DFT results

| Formula | Symmetry | Case | Functional | E_vac − E_CBM [eV] |
|---|---|---|---|---|
| zinc-blende AlP | F-43m | (110) surface, 5.8 Å film | DFT (PBE) | 5.17 |